* otherwise H-terminated Si(001)-(2×1), reaction Sb(CH3)3(g) → Sb(CH3)2* + CH3* (dissociative adsorption) at neighbouring atoms of two dimers in one row (bare Si and bare Si), 2.36 nm² slab cell: rev-vdW-DF2//r2SCAN+rVV10 (remark: not checked against measurements) adsorption energy before reaction (negative if bound) -1.45 eV, reaction energy (from the separated reactants to the product) -2.98 eV
* β-Si3N4(0001) with NH2 and NH coverages of 6.0 and 6.0 nm⁻², etch step (*N)2(*NH)Si(CF3) + H2O(g) → (*N)2(*NH)Si(OH) + CHF3(g) (H2O replacing CF3), periodic slab with a lateral area of 1.50 nm²: RPBE//r2SCAN+rVV10 (remark: not checked against measurements) adsorption energy before reaction (negative if bound) -0.04 eV, reaction energy (from the separated reactants to the separated products) -1.67 eV
* clean copper (100) surface, reaction WCl5 → WCl4* + Cl* (dissociative adsorption), 1.01 nm² slab cell: rev-vdW-DF2//r2SCAN+rVV10 (remark: not checked against measurements) adsorption energy before reaction (negative if bound) -2.46 eV, reaction energy (from the separated reactants to the product) -2.42 eV, reaction energy (from the separated reactants to the product, at the best site found) -2.81 eV
* bare W(110), reaction AlMe2(OiPr) → AlMe(OiPr)* + Me* (dissociative adsorption), 1.13 nm² cell: rev-vdW-DF2//r2SCAN+rVV10 (remark: not checked against measurements) adsorption energy before reaction (negative if bound) -2.58 eV, reaction energy (from the separated reactants to the product) -2.81 eV, reaction energy (from the separated reactants to the product, at the best site found) -3.07 eV
* AlN(10-10) surface, no adsorbates or surface termination groups, reaction WF6 → WF5* + F* (dissociative adsorption), 0.93 nm² slab cell: RPBE//r2SCAN+rVV10 (remark: not checked against measurements) adsorption energy before reaction (negative if bound) -2.30 eV
* H-Ge(100) surface (2×1, 1 H on each dimer atom), etch step (*Ge)2(*GeH)Ge(OH) + HF(g) → (*Ge)(*GeH)GeF(OH) + *GeH (HF breaking the Ge-Ge back bond), periodic slab with a lateral area of 1.28 nm²: HSE06-D3(BJ)//r2SCAN+rVV10 (remark: not checked against measurements) adsorption energy before reaction (negative if bound) -0.60 eV, reaction energy (from the separated reactants to the product) 0.23 eV
* non-crystalline SiO2 with free OH at an areal density of 1.4 nm⁻², etch step (*O)SiF3 + HCl(g) → *OH + SiClF3(g) (HCl breaking the last Si-O back bond; once the site has reacted with 2 HF), initial coordination shell of the reacting Si: 3 F at 1.56, 1.57 and 1.58 Å plus 1 O at 1.59 Å, scissile bond 1.59 Å, supercell area 1.45 nm²: HSE06-D3(BJ)//r2SCAN+rVV10 (remark: not checked against measurements; one patch of a glass that a learned potential made; one site of one small amorphous model; the surface is metastable, as it has a lower form) adsorption energy before reaction (negative if bound) -0.24 eV, reaction energy (from the separated reactants to the separated products) 0.58 eV, reaction energy (from the separated reactants to the separated products, at the best site found) 0.45 eV, reaction energy (from the separated reactants to the adsorbed products, before desorption) 0.14 eV, desorption energy of the gaseous product 0.44 eV
* wurtzite-phase ZnO(0001) ALD starting surface with 5.6 bridging hydroxyls (OH) per nm², reaction O-SnCl3* + H2O → O-SnCl2(OH)* + HCl (co-reactant's ligand exchange; following O-H* + SnCl4 → O-SnCl3* + HCl; the grafted Sn is bonded to one O and one OH of the surface), 1.08 nm² slab cell: RPBE//r2SCAN+rVV10 (remark: not checked against measurements; the polar slab has an unscreened field) adsorption energy before reaction (negative if bound) -0.80 eV, reaction energy (from the separated reactants to the separated products) 0.49 eV, reaction energy (from the separated reactants to the separated products, at the best site found) 0.05 eV, reaction energy (from the separated reactants to the adsorbed products, before desorption) 0.23 eV, desorption energy of the gaseous product 0.26 eV
* hydroxylated monoclinic HfO2(-111), with 2.3 terminal OH and 2.3 bridging OH per nm², reaction O-Ta(NtBu)(NEt2)2* + H2O → O-Ta(NtBu)(NEt2)(OH)* + HNEt2 (co-reactant's ligand exchange; following O-H* + Ta(NtBu)(NEt2)3 → O-Ta(NtBu)(NEt2)2* + HNEt2; the grafted Ta is bonded to two O of the surface), 1.31 nm² cell: HSE06-D3(BJ)//r2SCAN+rVV10 (remark: not checked against measurements) adsorption energy before reaction (negative if bound) -1.17 eV, reaction energy (from the separated reactants to the separated products) -0.72 eV, reaction energy (from the separated reactants to the separated products, at the best site found) -0.91 eV, reaction energy (from the separated reactants to the adsorbed products, before desorption) -1.02 eV, desorption energy of the gaseous product 0.30 eV
* LaF3 (0001) surface, ligand transfer F* + SOCl2 → Cl* + SOFCl, which hands Cl to a top La atom (originally bonded to 9 F), lateral cell area of 1.33 nm²: RPBE//r2SCAN+rVV10 (remark: not checked against measurements) adsorption energy before reaction (negative if bound) 0.14 eV, reaction energy (from the separated reactants to the separated products) 0.07 eV, reaction energy (from the separated reactants to the adsorbed products, before desorption) 0.30 eV, desorption energy of the gaseous product -0.23 eV
* Si0.5Ge0.5(100)-(2×1), with one Cl on each dimer atom, etch step (*GeCl)(*Si)2SiCl + Cl(g) → (*Si)2SiCl2 + *GeCl• (Cl• breaking the Si-Ge dimer bond, from the Si side), at a site where one Si atom starts bonded to Cl at 2.05, Si at 2.35, Si at 2.36, Ge at 2.47 Å, 1.22 nm² cell: r2SCAN+rVV10 (remark: not checked against measurements; one random arrangement of the alloy; without the halogen atom's spin-orbit coupling) adsorption energy before reaction (negative if bound) -0.25 eV, reaction energy (from the separated reactants to the product) -1.92 eV
* SnF4 (001) surface, ligand transfer F* + SiCl3(CH3) → Cl* + SiFCl2(CH3), which hands Cl to a top Sn atom (originally bonded to 6 F), lateral cell area of 1.65 nm²: ωB97M-V//r2SCAN+rVV10 (remark: not checked against measurements) adsorption energy before reaction (negative if bound) -0.41 eV, reaction energy (from the separated reactants to the separated products) -0.87 eV, reaction energy (from the separated reactants to the adsorbed products, before desorption) -1.31 eV, desorption energy of the gaseous product 0.45 eV
* hydroxylated bixbyite In2O3(111) (3.4 bridging OH nm⁻²), reaction O-H* + SnCl4 → O-SnCl3* + HCl (first ligand exchange), 1.78 nm² slab cell: rev-vdW-DF2//r2SCAN+rVV10 (remark: not checked against measurements) adsorption energy before reaction (negative if bound) -1.54 eV, reaction energy (from the separated reactants to the separated products) -0.20 eV, reaction energy (from the separated reactants to the separated products, at the best site found) -0.46 eV, reaction energy (from the separated reactants to the adsorbed products, before desorption) -0.61 eV, desorption energy of the gaseous product 0.41 eV
* Cl-covered Ge(001)-2×1, reaction AsH3(g) + Cl* → AsH2* + HCl(g) (exchange with a surface group; the two bonds swap partners) at a surface Sn atom next to Ge, 2.56 nm² cell: rev-vdW-DF2//r2SCAN+rVV10 (remark: not checked against measurements) adsorption energy before reaction (negative if bound) -0.16 eV, reaction energy (from the separated reactants to the separated products) -0.12 eV, reaction energy (from the separated reactants to the adsorbed products, before desorption) -0.16 eV, desorption energy of the gaseous product 0.04 eV
* bare α-Al2O3(0001), reaction AlMe2(OiPr) → AlMe(OiPr)* + Me* (dissociative adsorption), periodic cell with a 1.37 nm² cross section: RPBE//r2SCAN+rVV10 (remark: not checked against measurements) adsorption energy before reaction (negative if bound) -2.96 eV, reaction energy (from the separated reactants to the product) -3.10 eV, reaction energy (from the separated reactants to the product, at the best site found) -3.06 eV
* hydrogen-terminated 4H-SiC(11-20) surface, reaction CH4(g) + H* → CH3* + H2(g) (exchange with a surface group; the two bonds swap partners) at a surface Si atom, periodic cell with a 1.07 nm² cross section: HSE06-D3(BJ)//r2SCAN+rVV10 with a CCSD(T) cluster correction (remark: not checked against measurements) adsorption energy before reaction (negative if bound) -0.15 eV, reaction energy (from the separated reactants to the separated products) 0.28 eV, reaction energy (from the separated reactants to the adsorbed products, before desorption) 0.22 eV, desorption energy of the gaseous product 0.06 eV
* m-WO3(001) (clean), reaction MeOH → OMe* + H* (dissociative adsorption), 1.08 nm² slab cell: ωB97M-V//r2SCAN+rVV10 (remark: not checked against measurements) adsorption energy before reaction (negative if bound) -1.32 eV, reaction energy (from the separated reactants to the product) -0.08 eV, reaction energy (from the separated reactants to the product, at the best site found) -0.46 eV
* noncrystalline Ta2O5 surface with 4.7 OH per 100 Å², etch step *Ta + *OH + HBr(g) → *Ta-Br + H2O(g) (HBr turning OH into H2O), Ta site with six starting O neighbours at 1.86, 1.90, 1.93, 1.97, 2.16, 2.17 Å, cell area 1.27 nm²: rev-vdW-DF2//r2SCAN+rVV10 (remark: not checked against measurements; one patch of a glass that a learned potential made; the surface is metastable, as it has a lower form) adsorption energy before reaction (negative if bound) -0.40 eV, reaction energy (from the separated reactants to the separated products) -0.30 eV, reaction energy (from the separated reactants to the separated products, at the best site found) -0.48 eV, reaction energy (from the separated reactants to the adsorbed products, before desorption) -0.51 eV
* diamond(111) surface, 1 ML H (one per top C atom), etch step (*C)3CH + Cl(g) → (*C)3C• + HCl(g) (Cl• taking H), lateral cell area of 0.88 nm²: RPBE//r2SCAN+rVV10 (remark: not checked against measurements; the gas has taken charge in one state, which semilocal DFT tends to put too low; without the halogen atom's spin-orbit coupling) adsorption energy before reaction (negative if bound) -1.07 eV
* InF3 (01-12) surface, ligand transfer F* + SiHCl(CH3)2 → H* + SiFCl(CH3)2, which hands H to a top In atom (originally bonded to 6 F), lateral cell area of 1.17 nm²: ωB97M-V//r2SCAN+rVV10 (remark: not checked against measurements) adsorption energy before reaction (negative if bound) -0.39 eV
* anatase TiO2(101) without adsorbates, reaction AlMe3 → AlMe2* + Me* (dissociative adsorption), periodic cell with a 1.16 nm² cross section: HSE06-D3(BJ)//r2SCAN+rVV10 (remark: not checked against measurements) adsorption energy before reaction (negative if bound) -1.78 eV, reaction energy (from the separated reactants to the product) -1.94 eV, reaction energy (from the separated reactants to the product, at the best site found) -2.07 eV
* clean β2(2×4) reconstruction of InAs(001), reaction Si2H6(g) → SiH3* + SiH3* (dissociative adsorption; SiH3 goes to the In atom and SiH3 to the As atom) at a threefold atom at the trench's edge and the dimer atom that it bears (bare In and bare As), 2.96 nm² slab cell: rev-vdW-DF2//r2SCAN+rVV10 (remark: not checked against measurements) adsorption energy before reaction (negative if bound) -0.46 eV, reaction energy (from the separated reactants to the product, at the best site found) -0.77 eV